Task: estimate the DFT (r2SCAN) result for the antiphase boundary on (1 1 1) with displacement vector 1/2[1 -1 0] in L12 Al3Lu (remark: not checked against measurements).
Answer: antiphase boundary energy 0.671 J/m²

Task: estimate the r2SCAN+rVV10 result for RuO$_{4}$ on am-SiO$_{2}$ with a surface Si-CH$_{3}$ concentration of 4.1×10¹⁴ cm⁻² (adsorbed as the whole molecule, 0.69 per square nanometre) (remark: one small patch, and a learned potential made the glass; at best metastable, as a reacted form is lower in r2SCAN+rVV10).
Answer: deformation energy of the surface 0.02 eV, deformation energy of the adsorbate 0.00 eV, interaction energy of the deformed adsorbate and surface -0.57 eV, nonlocal dispersion term of the adsorption energy -0.37 eV, zero-point energy change on adsorption 0.02 eV and highest harmonic wavenumber of the adsorbate 986 cm-1